DFT results

## O₃* → O₂* + O* on Rh(111) precovered with 9.9 CO/nm², surface cell area 1.01 nm²
rev-vdW-DF2 results
remark: not checked against measurements; it may split as it lands
reaction energy (each species adsorbed separately): -1.87 eV

## reaction Ru(acac)2(CO)2* + H* → Ru(acac)(CO)2* + Hacac* on Ru(10-11), Hacac: acetylacetone (enol), acac: acetylacetonate
optB88-vdW//rev-vdW-DF2 results
remark: this method puts whole depositions too far uphill
reaction energy (each species adsorbed separately): -0.44 eV